Calculated properties

compound & case & method & remark & result \\
\hline
Hf-doped layered hexagonal Al$_{0.67}$Sc$_{0.33}$N with charge-compensating cation vacancies (Hf on 12.5%, vacancies on 4.17% of cation sites), layers held flat & fully relaxed, single Al$_{24}$Sc$_{16}$Hf$_6$N$_{48}$ SQS & r²SCAN+rVV10 & - & volume per cation site 23.05 Å³; c/a ratio 1.251 \\
polar o-Hf$_{0.5}$Zr$_{0.5}$O$_2$ with 25% of the cations replaced by Ti & stress-free, one SQS (Hf$_{12}$Zr$_{12}$Ti$_8$O$_{64}$), homogeneous switching, polar layers become spacers and spacers become polar & r²SCAN+rVV10 & - & volume per cation site (at the transition state) 33.93 Å³; computed band gap (at the transition state) 3.5 eV \\
ZrO$_2$ in the polar orthorhombic Pca2_1 structure with Al replacing 6.25% and Sc replacing 6.25% of the cations, charge-balanced by vacancies on 3.12% of the O sites & fully relaxed, single Zr$_{28}$Al$_2$Sc$_2$O$_{62}$ SQS & r²SCAN+rVV10 & a more distorted form of the stress-free polar phase is lower & volume per cation site 33.64 Å³; mean polar displacement of the anions from their fluorite sites 0.203 Å \\
polar orthorhombic (Pca21) ZrO2 with Al on 3.12% of the cation sites, Gd on 3.12% of the cation sites and compensating vacancies on 1.56% of the O sites & stress-free, one quasi-random Zr30AlGdO63 cell, uniform polarization reversal with oxygen crossing the cation planes, through Pbcm & r²SCAN+rVV10 & 4f levels left out & volume per cation site (at the transition state) 33.26 Å³; computed band gap (at the transition state) 3.9 eV \\